Computed values

We ran r2SCAN meta-GGA on MoP (P6₃/mmc, No. 194) and found that its ΔHf is -0.65 eV/atom.
Experiment gives LiO (P63/mmc) a formation enthalpy of -634.3 kJ/mol for Li2O2 (298.15 K). When Föppl-structure LiO is calculated with MACE-MPA-0 (machine-learned potential), the ΔHf is -1.52 eV/atom.
We ran MACE-MPA-0+D3(BJ) (machine-learned potential) on AlInO₃ (R3c, No. 161) and found that its ΔHf is -2.48 eV/atom.
We ran MACE-MPA-0 (machine-learned potential) on ordered In₀.₅Ga₀.₅ScO₃ (R3, No. 146) and found that its ΔHf is -2.73 eV/atom.
When BaTaNO2 (P4/mmm) is calculated with DFT (PBE), the ΔHf is -2.39 eV/atom.
When Ni3CuAuAg3Sn4 (P2/m) is calculated with PW91 (remark: doubtful: it includes the strain energy of another functional's geometry), the ΔHf is 0.00 eV/atom.
We ran r2SCAN meta-GGA on Nb3SbO10 (Cm) (remark: doubtful: it includes the strain energy of another functional's geometry) and found that its ΔHf is -2.50 eV/atom.
We ran WC on AlNbN₂Br₂ (Pm, No. 6) (remark: doubtful: it includes the strain energy of another functional's geometry) and found that its ΔHf is -0.93 eV/atom.